First-principles data

SevenNet-l3i5 (machine-learned potential) predicts that calcium magnesium oxide (CaMg3O8) in R-3, no. 148 has a vt (polycrystal) of 4.198 km/s and a Debye temperature from elastic constants of 633.8 K. HSE06 gives BaSrCaAg3O6 in Cm, no. 8 a vt (polycrystal) of 2.253 km/s and a Debye temperature from elastic constants of 304.5 K. PBEsol predicts that Fe3Al2Ge in P63/mmc has a vt (polycrystal) of 3.389 km/s and a Debye temperature from elastic constants of 487.0 K. MACE-MPA-0 (machine-learned potential) gives the Cr-Pd-Pt compound Cr2Pd5Pt in I4/mmm, no. 139 (remark: not the ground state) a vt (polycrystal) of 2.636 km/s and a Debye temperature from elastic constants of 354.7 K.